Calculations on Ag5Zn8 (I-43m) with r2SCAN meta-GGA yield an electrons per atom (filled shells, Ag 4d) of 9.8, a band centre from the Fermi level (filled shells, Ag 4d) of -5.43 eV, an electrons per atom (filled shells, Zn 3d) of 10 and a band centre from the Fermi level (filled shells, Zn 3d) of -7.72 eV. Calculations on NaMgRuCl6 (P-31c) with r2SCAN meta-GGA yield an electrons per atom (filled shells, Ru 4d) of 6.5, a band centre from the valence band top (filled shells, Ru 4d) of -2.31 eV, an electrons per atom (filled shells, Cl 3p) of 5.5 and a band centre from the valence band top (filled shells, Cl 3p) of -3.33 eV.